Calculated properties

compound, symmetry, case, functional, mean isomer shift δ with respect to CaSnO3 or SnO2 [mm/s]
La2PdPt3Sn4, "P-4m2, No. 115", 119Sn Mössbauer effect, r²SCAN, 1.60
Ca6SnGe2, "Immm, No. 71", 119Sn Mössbauer effect, r²SCAN, 1.92
Ba2NiIr3Sn4, "P-4m2, No. 115", 119Sn Mössbauer effect, r²SCAN, 1.73
ScCoSn3, "Cmmm, No. 65", 119Sn Mössbauer effect, r²SCAN, 1.86
Ca2MgSn9, "P4/mmm, No. 123", 119Sn Mössbauer effect, r²SCAN, 2.65
Sr2Ir4ZnSn3, "P-4m2, No. 115", 119Sn Mössbauer effect, r²SCAN, 1.56
Sr2Ir3ZnSn4, "P-4m2, No. 115", 119Sn Mössbauer effect, r²SCAN, 1.65
Sr2ScIr4Sn3, P-4m2, 119Sn Mössbauer spectrum, r²SCAN, 1.54
Ca2CoRhSn4, Amm2, 119Sn Mössbauer spectrum, r²SCAN, 1.87
Ca3Sn13, "Amm2, No. 38", 119Sn Mössbauer effect, r²SCAN, 2.65
La3Al2Sn3, "Cmcm, No. 63", 119Sn Mössbauer effect, r²SCAN, 1.91
AgMgSn2Se4, P2/m, 119Sn Mössbauer spectrum, r²SCAN, 3.43
ScNi2Sn3, "I4/mmm, No. 139", 119Sn Mössbauer effect, r²SCAN, 1.82
Ba2MgPt2Sn3, "Cm, No. 8", 119Sn Mössbauer effect, r²SCAN, 1.95
LaPtSn3, "Cmmm, No. 65", 119Sn Mössbauer effect, r²SCAN, 1.87
Pt3AuSn6, "R-3m, No. 166", 119Sn Mössbauer effect, r²SCAN, 2.03
Nd3Co4Sn13, Pm-3n, 119Sn Mössbauer spectrum, r²SCAN, 2.16
La3RhSn3, "C2/m, No. 12", 119Sn Mössbauer effect, r²SCAN, 1.92
Ba2Mg5Sn3, "Ibam, No. 72", 119Sn Mössbauer effect, r²SCAN, 1.94
tin sesquiselenide, "Pnma, No. 62", 119Sn Mössbauer effect, r2SCAN+rVV10, 2.40
La3Pd2Sn7, "Cmmm, No. 65", 119Sn Mössbauer effect, r²SCAN, 2.09
CaPtSn4, "P21/m, No. 11", 119Sn Mössbauer effect, r²SCAN, 2.34
Sr3CaSn12, "P4/mmm, No. 123", 119Sn Mössbauer effect, r²SCAN, 2.61
Ba2Pt4Sn3Ge, "P-4m2, No. 115", 119Sn Mössbauer effect, r²SCAN, 1.81